Computed values

tetragonal Zr-Ti-Fe compound ZrTiFe2 in P4/mmm, no. 123 / HSE12s / computed band gap: 0.00 eV
monoclinic TiV3ZnAlC2 in Cm, no. 8 / r2SCAN / computed band gap: 0.00 eV
monoclinic K3LaF6 (potassium lanthanum fluoride) in C2/m, no. 12 / HSE06 / computed band gap: 7.92 eV
orthorhombic Ba4SrCaN2Bi2 in Cmmm, no. 65 / r2SCAN / computed band gap: 0.00 eV
tetragonal HfMoO4 (hafnium molybdenum oxide) in I41/amd, no. 141, (110) facet, thickness t = 3.5 Å / HSE06 / computed band gap: 2.19 eV
trigonal Pb2CdI6 (lead cadmium iodide) in P-31m, no. 162, nanosheet, N = 2 layers / HSE06+D3 / computed band gap: 3.32 eV
Sr2GaSbP in P21/m, (100) surface, 13.9 Å film / mBEEF / computed band gap: 0.00 eV
orthorhombic Sc3BiTe2 (scandium bismuth telluride) in Immm, no. 71 / HSE12s / computed band gap: 0.00 eV
hexagonal RbY2TlS4 (rubidium yttrium thallium sulfide) in P-6m2, no. 187, (11-20) facet, thickness t = 4.0 Å / HSE06 / computed band gap: 3.74 eV
orthorhombic SrCa3Ge2 (strontium calcium germanide) in Pmc21, no. 26 / N12 (remark: doubtful: the gap is so narrow that the bands may be crossed or inverted) / computed band gap: 0.03 eV
(11-20) monoclinic Ru-Co-Ni-Al compound RuCo2Ni2Al5 surface in Cm, no. 8, thickness t = 6.1 Å / HISS / computed band gap: 0.00 eV
V2Al3 in P4132, (001) surface, 10.0 Å film / r2SCAN / computed band gap: 0.00 eV
orthorhombic triiron aluminide in Immm, no. 71 / HSE06 (remark: doubtful: it relaxed to a cell whose proportions differ from the given one's by over 8%) / computed band gap: 0.00 eV; vs observed: Fe3Al (Fm-3m): band gap = 0 eV (metallic, no gap)
ZrRhAg2 in I4/mmm, (100) surface, 7.6 Å film / HSEsol / computed band gap: 0.00 eV
Cu2SiSe4 in I-42m, (101) surface, 18.9 Å film / WC / computed band gap: 0.00 eV
(110) orthorhombic Sr-Ni-Al compound SrNiAl2 surface in Cmcm, no. 63, thickness t = 7.7 Å / r2SCAN / computed band gap: 0.00 eV
hexagonal Pd6Cu2Ge (palladium copper germanide) in P-62m, no. 189, (10-10) facet, thickness t = 6.3 Å / r²SCAN+D3(BJ)+SOC / computed band gap: 0.00 eV
monoclinic SnGeS2Se2 in P21/m, no. 11, nanosheet, 1L / rev-vdW-DF2 / computed band gap: 0.44 eV
(11-20) rhombohedral Ba-Au compound Ba3Au surface in R-3m, no. 166, thickness t = 6.9 Å / HSE06 / computed band gap: 0.00 eV
VRh3Ga2 in P4/mmm, (110) surface, 8.0 Å film / vdW-DF-C09 / computed band gap: 0.00 eV
CaNiO3 in R-3c, (11-20) surface, 10.6 Å film / PBEsol / computed band gap: 0.00 eV
TaAs in P63/mmc, (11-20) surface, 10.0 Å film / PBEsol / computed band gap: 0.00 eV
Hf2GaN in P63/mmc / HSE12 / computed band gap: 0.00 eV
Ir-Pt compound IrPt, (001) slab, roughly 8 Å in thickness, outermost Ir sites occupied by Ni / HSE06 / computed band gap: 0.00 eV
orthorhombic V5Si (vanadium silicide) in Cmmm, no. 65, (100) facet, thickness t = 6.1 Å / HSE06 / computed band gap: 0.00 eV
(100) orthorhombic In2PSb surface in Ima2, no. 46, thickness t = 10.9 Å / HISS+SOC / computed band gap: 1.29 eV
orthorhombic gallium monoselenide in Cmcm, no. 63 / rev-vdW-DF2 / computed band gap: 0.70 eV; vs observed: GaSe (β): band gap = 2.1 eV (single crystal)
SrRuPb2O6 in P21/c, (001) surface, 8.3 Å film / PBEsol+DMFT / computed band gap: 0.00 eV
orthorhombic KPdH (potassium palladium hydride) in Cmcm, no. 63, (100) facet, thickness t = 5.4 Å / PBEsol / computed band gap: 0.82 eV
SrMnPdAs2 in I-4m2, (100) surface, 8.3 Å film / PBEsol / computed band gap: 0.00 eV
Hf3Nb2C3N2, (110) slab, around 9 Å in thickness, indices relative to the ordered structure's axes, outermost C exchanged for B / r2SCAN / computed band gap: 0.00 eV
monoclinic Ag-Zn compound Ag4Zn in C2/m, no. 12 / AM05 / computed band gap: 0.00 eV